DFT results

- TiAl3 (space group I4/mmm), Ag migration by the vacancy mechanism, on Al's site, paired with a vacancy of Al: r²SCAN (remark: this method missed its lab check) diffusion activation energy at constant vacancy concentration 0.91 eV
- isolated neutral Ar–Co atom pair, lowest electronic state found, interaction energy divided by the bare nuclear Coulomb repulsion: scalar-relativistic r2SCAN (remark: not checked against measurements; r2SCAN's free Co atom has a configuration that isn't the lowest in CCSD(T)) screening function at an interatomic distance of 0.8 Å 0.0187, screening function at an interatomic distance of 0.9 Å 0.0129, screening function at an interatomic distance of 1 Å 0.00924, screening function at an interatomic distance of 1.1 Å 0.00662, screening function at an interatomic distance of 1.2 Å 0.00475, screening function at an interatomic distance of 1.3 Å 0.00334
- a rearranged form of amorphous SiO2 with OH, after adsorbing 0.7 HF per nm², 1.45 nm² cell: r2SCAN+rVV10 (remark: a rebuilt layer, which a real surface needn't reach; one patch of a glass that a learned potential made) Q_Bader (mean) of added F bound to 1 Si -0.87 e, average F–Si distance for added F with 1 bonded Si neighbours 1.581 Å
- amorphous InGaZnO_x (In/Ga/Zn molar ratio 5/1/3), Zn atom (bonded to 4 O; to 5 O without the defect; 3.61 Å from the defect) at interstitial H (charge -1; as H on metal; nearest metals Zn at 1.7 Å, In at 1.9 Å, In at 2.9 Å, Zn at 3.1 Å and In at 3.5 Å): LAK on r2SCAN geometries (remark: such values missed their lab check; a learned potential made the glass; usually not the lowest form at this charge; includes a lasting rearrangement of the glass) C_Q(⁶⁷Zn) 42.3 MHz
- wurtzite GaN doped with Zn on 6.25% of cation sites and charge-compensated by vacancies on 2.08% of the N sites, zero stress, single Ga45Zn3N47 SQS, lowest-energy unconstrained switching path found, 48 f.u. reversed: GGA-PBEsol (remark: not checked against measurements) polarization reversal barrier 103.0 meV per formula unit
- Si, substitutional Ti dopant, neutral charge state: r²SCAN Ti self-force constant (same in all directions) 10.9 eV/Å²
- amorphous Si3N4 with 4.3 NH2 and 4.3 NH per nm², bis(2,4-dimethylpentadienyl)ruthenium adsorbed, 1.16 nm² cell: transition-state theory on r2SCAN+rVV10 (remark: not checked against measurements; one patch of a glass that a learned potential made; the slab has a lower form) Arrhenius activation energy for molecular desorption (250 °C) 0.78 eV, log10 of the frequency factor for molecular desorption in s⁻¹ at 250 °C 17.7, log10(k_des/s⁻¹) for molecular desorption at 150 °C 8.4, log10(k_des/s⁻¹) for molecular desorption at 250 °C 10.2, log10(k_des/s⁻¹) for molecular desorption at 350 °C 11.4, log10(k_des/s⁻¹) for molecular desorption at 450 °C 12.2
- isolated neutral F–Ga atom pair, pair energy minus the sum of the isolated-atom energies, lowest state found: scalar-relativistic LDA (remark: not checked against measurements) two-body interaction energy at 0.45 Å separation 745.0 eV, two-body interaction energy at 0.5 Å separation 540.9 eV, two-body interaction energy at 0.6 Å separation 303.0 eV, two-body interaction energy at 0.7 Å separation 179.7 eV, two-body interaction energy at 0.8 Å separation 108.5 eV, two-body interaction energy at 0.9 Å separation 62.06 eV
- a C vacancy near the interface of SiO2 on 4H-SiC(11-20), 3.8 Å into the 4H-SiC from interface 1, at a site bonded to 4 Si: HISS (remark: one site in one model; the same calculation in HSE06 missed its lab check) effective correlation energy U for defect charge q = +1 0.18 eV, effective correlation energy U for defect charge q = 0 1.26 eV, effective correlation energy U for defect charge q = -1 -0.01 eV
- H3PO4-promoted Si–N hydrolysis of the silicon nitride model cluster Si(NHSiH3)3-NH2 in water, plus 3 explicit H2O, etchant conc. 1 M, proceeding associatively: r2SCAN-D4/SMD//B3LYP-D4 (remark: this method missed its lab check) ΔG(separated reactants → adduct IM3) at 25 °C -4.8 kJ/mol, fourth transition-state free energy with respect to infinitely separated reactants (2 hydrogen transfers, 25 °C) -5.8 kJ/mol, free energy of the adduct INT4 relative to the isolated reactants at 25 °C -4.3 kJ/mol, free energy of TS5 (Si-O bond breaking) at 25 °C with respect to the separated reactants 23.5 kJ/mol, Gibbs free energy at 25 °C of adduct intermediate Int5 referenced to the infinitely separated reactants -21.0 kJ/mol, relative free energy of TS6 (Si-N scission, 25 °C, isolated reactants = 0) -4.2 kJ/mol
- H2S on unpassivated, bare Ta(110), not dissociated, surface concentration 0.81E14 cm-2: vdW-DF2 (remark: the same calculation in r2SCAN+rVV10 missed its lab check; at best metastable, as a reacted form is lower in r2SCAN+rVV10) E_slab+ads − E_slab − E_ads,free -0.60 eV
- coherently strained Al on Rh(110): r2SCAN+rVV10 (remark: this method missed its lab check on wetting; the slab's magnetism may be an artefact) ΔE per atom for adding monolayer 1 from unstrained bulk metal (< 0 for wetting) -2.17 eV, layer-resolved formation energy per atom, ML 2, relative to unstrained bulk metal -0.16 eV, layer-resolved formation energy per atom, ML 3, relative to unstrained bulk metal -0.24 eV, Δγ = (E_ML/sub − E_sub − N E_bulk)/A -3.43 J/m^2, E_b per atom at 1 ML vs. free atoms (positive = bound) 5.91 eV, energy of the substrate-capped first monolayer relative to the uncapped overlayer, per film atom 0.22 eV
- 4H-CSi (space group #186), complex of Mg replacing Si and an interstitial H atom, 4H polytype, charge +1, spin 1, on the quasi-cubic site of Si, about Cs symmetry, nucleus: H with 1 C at 1.09 Å, part of the defect, 4.47 Å from the atom with the most spin: PBEsol on HSE06 geometries isotropic component of the ¹H hyperfine tensor -1.25 MHz, T(¹H) (A∥ = A_iso + 2T) 0.67 MHz, net spin within the atom's Voronoi cell 0.001 electrons
- interstitial O near the interface of SiO2 on Si3N4, 2.9 Å into the amorphous Si3N4 from interface 1, bonded to 2 Si at charge +1, bonded to 2 Si at charge -2, Fermi level at the VBM of amorphous Si3N4, against O2 molecules: r²SCAN (remark: one site in one model; not checked against measurements) formation energy (q = -2) 1.18 eV
- hydrogenated amorphous silicon, with 10% H (modelled as H12Si108), one H2O molecule, at one cell's lowest site, centred 2.81 Å from the nearest atom of the undisturbed glass, closest contact H to Si 2.52 Å: r2SCAN+rVV10 (remark: not checked against measurements; a learned potential made the glass; for the intact gas, which may also react with the glass) gas insertion energy E_ins (w.r.t. the free gas, negative for binding) -0.21 eV, ΔZPE of dissolution 0.04 eV
- CO(ads) → C(ads) + O(ads) on Rh(211): harmonic transition-state theory on rev-vdW-DF2 (remark: this method missed its lab check on barriers) log10 of the forward rate constant in s⁻¹ at 200 °C -5.8, log10 of the forward rate constant in s⁻¹ at 300 °C -2.8, log10 of the forward rate constant in s⁻¹ at 400 °C -0.6, 300 °C reverse rate constant per site at unit coverages, log10(k/s⁻¹) 1.6, log10 of the reactive sticking coefficient at 300 °C -0.3
- Al(CH3)3(ads) → Al(CH3)2(ads) + CH3(ads) on F-covered Mo(110), initial F coverage 10.7 atoms nm⁻², in-plane cell area 1.12 nm²: RPBE//rev-vdW-DF2 (remark: the layer rearranges into a higher form than its reference, and a lower one may exist; the layer has a lower arrangement that the search missed; the saddle has no imaginary mode on a rigid slab) activation energy from the adsorbed reactant 0.24 eV
- BiPh3 adsorbed on bare Cu(111), not dissociated, surface concentration 0.67E14 cm-2: r2SCAN+rVV10 (remark: at best metastable, as a reacted form is lower in r2SCAN+rVV10) length of the shortest adsorbate-to-surface Bi-Cu bond 2.66 Å
- the reaction TiI4* → TiI3* + I* on Si/Ti-terminated Ti5Si3(0001): harmonic transition-state theory on rev-vdW-DF2 (remark: this method missed its lab check on barriers; the program warned about an electronic state; the barrier may be far too high, as the path may not begin at the reactant's lowest pose; it probably has a faster way to split) log10 of the forward rate constant in s⁻¹ at 200 °C 4.0, log10 of the forward rate constant in s⁻¹ at 300 °C 5.5, log10 of the forward rate constant in s⁻¹ at 400 °C 6.5, 300 °C reverse rate constant per site at unit coverages, log10(k/s⁻¹) -13.8, log10 of the reactive sticking coefficient at 300 °C 0.0
- C14 Laves phase Re2Sc, relaxed using the r2SCAN functional: LAK + Boltzmann transport with a constant mean free path (remark: not checked against measurements) Δρ_⊥/ρ_0 (orbital, averaged over three axes, Bλ = 100 T·nm) 1.5 %, Δρ_⊥/ρ_0 (orbital, averaged over three axes, Bλ = 1000 T·nm) 41 %, longitudinal Lorentz-force magnetoresistance Δρ/ρ_0 (three-axis mean, B × mean free path = 100 T nm) 0.52 %, longitudinal Lorentz-force magnetoresistance Δρ/ρ_0 (three-axis mean, B × mean free path = 1000 T nm) 9.7 %
- amorphous In-Ga-Zn oxide (In:Ga:Zn = 4:2:3), O atom (bonded to 4 In; 3.17 Å from the defect) at an O vacancy holding two H (charge +2; as one H on metal and a hydroxyl; the missing O was bonded to 3 In; nearest metals In at 2.0 Å, In at 2.2 Å, In at 2.2 Å, Ga at 3.0 Å and Zn at 3.1 Å): r²SCAN (remark: such values missed their lab check; a learned potential made the glass) ¹⁷O NMR quadrupolar coupling parameter C_Q 2.76 MHz, asymmetry η_Q of the quadrupole coupling tensor 0.46
- low-density amorphous InGaZnO4 (4.75 g/cm³), In atom (neighbours O at 2.04, 2.09 and 2.18 Å; nearest metal Zn at 2.77 Å; 3.41 Å from the defect) with the most spin in its sphere at an O vacancy holding one H (charge 0; as H on metal; the missing O was bonded to 2 In and 1 Ga; nearest metals Ga at 1.7 Å, In at 1.9 Å, Ga at 3.3 Å, In at 3.4 Å and Zn at 3.7 Å): HSE06 on r2SCAN geometries (remark: a learned potential made the glass; this form is never the stable one in HSE06) s-projected atomic spin population (PAW sphere) 0.235 electrons, p-orbital spin population in the atom's PAW sphere 0.102 electrons, d-orbital spin population in the atom's PAW sphere 0.000 electrons
- the aqueous oxidation of the Si-Si bond of Si(OH)3-SiH3 (a cluster model of silicon) by H2O2, no further explicit waters, etchant at 1 mol/L, multistep oxidation: ωB97M-V/C-PCM//B3LYP-D4 (remark: this method missed its lab check; the change with temperature is unreliable) common logarithm of the transition-state theory (TST) rate per bond per second in 1 molar etchant at 80 °C -7.0
- gaseous pyrazole: ωB97M-V//ωB97X-D3(BJ) proportion of C 2p character in the vertically ionised molecular orbital 65 %, proportion of N 2p character in the vertically ionised molecular orbital 34 %, rms radius of the orbital vacated by ionization without geometry relaxation 1.5 Å
- an extra Cl atom in amorphous Ru50Ta50, in one cell, at the highest saddle of the easiest endless path, with nearby atoms Ru 2.32, Ta 2.39, Ru 2.49, Ru 2.50, Ta 2.60, Ta 2.61 Å away: r²SCAN (remark: a learned potential made the glass) Bader atomic charge q(Cl) -0.81 e, approximate volume change per added Cl atom 20.7 Å³, greatest distance moved by a host atom (one of the ruthenium atoms) 1.07 Å
- reaction Ru(EtCp)(dmpd)* + O* → Ru(cyclo[C(CH2CH2)CHCHCHCH])(dmpd)* + OH* on Ru(10-11), dmpd: 2,4-dimethylpentadienyl: optB88-vdW//rev-vdW-DF2 (remark: the same calculation in rev-vdW-DF2 missed its lab check) activation energy relative to the separately adsorbed reactants 1.58 eV
- polar orthorhombic (Pca21) Hf0.5Zr0.5O2 with La on 12.5% of the cation sites and compensating vacancies on 3.12% of the O sites, (111)-oriented film at 0% biaxial strain, single Hf14Zr14La4O62 special quasirandom structure: r2SCAN+rVV10 (remark: not checked against measurements) lattice parameter a 5.274 Å, cell length b 5.125 Å, unit-cell edge c 5.171 Å
- amorphous In-Ga-Zn oxide (In:Ga:Zn = 1:3:2), In atom (bonded to 5 O; 3.00 Å from the defect) at interstitial H (charge -1; as a hydroxyl; nearest metals Ga at 2.4 Å, Zn at 2.6 Å, In at 3.0 Å, Ga at 3.1 Å and Zn at 3.3 Å): HSE06 on r2SCAN geometries (remark: such values missed their lab check, which had only other elements; a learned potential made the glass; metals trap two of the electrons, and in HSE06 such forms are almost never as stable as charge +1; includes a lasting rearrangement of the glass) C_Q(¹¹⁵In) -363 MHz
- gaseous ScEt3: PBE0-D3(BJ) electric dipole moment 0.80 D, orbital energy of the HOMO -5.91 eV, calculated ε_LUMO − ε_HOMO 5.25 eV, zero-point vibrational energy 492.4 kJ/mol, standard molar entropy at 298 K 465 J/(mol K), wavenumber of the strongest IR-active mode in the harmonic approximation 555 cm⁻¹
- HfCl4 adsorbed on bare bixbyite In2O3(111), coverage 0.56 per nm², intact: r2SCAN+rVV10 (remark: partly dissociated, with a bond stretched by over 18%; at best metastable, as a reacted form is lower in r2SCAN+rVV10) Bader charge on the adsorbate (net, positive for electron loss) -0.13 e, VL shift upon adsorption 0.66 eV
- clean (100)-oriented TiN surface, reaction MoO2Br2 → MoO2Br* + Br* at a full inhibitor layer of acetylacetone (enol) (bound by Hacac → C5H7O2* + ½ H2; 3.4 per nm²), less one molecule per cell,, 1.78 nm² periodic slab, gas held at 10 Pa: transition-state theory on optB88-vdW//r2SCAN+rVV10 (remark: not checked against measurements; from a constrained structure, not a true saddle; the top may be a constrained point on the way into the layer; with estimated vibrations) lg(k_rev/s⁻¹), T = 400 °C -11.7, log10 of the probability of reaction per gas-surface collision at 400 °C 0.0
- amorphous InGaZnO_x (In/Ga/Zn molar ratio 3/1/2), O atom (bonded to 2 In, 1 Ga and 1 Zn at 1.90 to 2.41 Å), pristine structure from quench run 1: r2SCAN with semicore states (remark: such values missed their lab check; a learned potential made the glass) ¹⁷O NMR quadrupolar coupling parameter C_Q 3.53 MHz